DFT results

We ran r2SCAN+rVV10 on GaPO$_4$(0001) [P3$_1$21] with a Pb(111) [Fm$\bar{3}$m] overlayer, lattice match 3 and found that its shortest interatomic distance across the interface is 2.23 Å and its interface dipole (ID) is -0.995 eV.

When P21/m MoTe2(001) on Cmce P(010) is calculated with r2SCAN+rVV10, the shortest interatomic distance across the interface is 3.55 Å and the interface dipole (ID) is 0.0170 eV.